Computed values

At the ωB97M-V without VV10//ωB97X-D3(BJ) level, gaseous TePhCl (name: chloro(phenyl)tellurium) (remark: not checked against measurements) shows a mean static electronic polarizability volume α′ of 18.7 Å^3.
At the ωB97M-V without VV10//ωB97X-D3(BJ) level, gaseous VEt3(OH) (name: triethyl(hydroxo)vanadium) (remark: not checked against measurements) shows a mean static electronic polarizability volume α′ of 18.4 Å^3.